gaseous MoF2Cl, name: chlorodifluoromolybdenum by ωB97M-V without VV10//ωB97X-D3(BJ) → dipole moment 0.17 D
wurtzite AlN with La on 8.33% of the cation sites, stress-free, one quasi-random Al44La4N48 cell, single domain by r2SCAN (remark: not checked against measurements) → elastic constant C11 336 GPa, elastic constant C12 134 GPa, elastic constant C13 106 GPa, elastic constant C33 336 GPa, elastic constant C44 98 GPa